Computed values

## As2Mg2Zn (P3m1, No. 156)
r2SCAN+rVV10 for the defects, against the other code's G0W0 band edges results
p-type doping limit above G0W0's valence-band top: -0.04 eV
n-type doping limit below G0W0's conduction-band bottom: 0.04 eV